DFT results

According to r²SCAN on HSE06 geometries, iron replacing hafnium (FeHf) in monoclinic hafnium(IV) oxide (charge 0, spin 2, about C1 symmetry, nucleus: O with 1 Fe at 2.02 Å and 2 Hf at 2.06 to 2.12 Å, 2.02 Å from the atom with the most spin) (remark: the ground state is unsure) has an e²qQ/h for ¹⁷O of -2.52 MHz and a net unpaired spin inside the atomic Voronoi polyhedron of 0.182 electrons.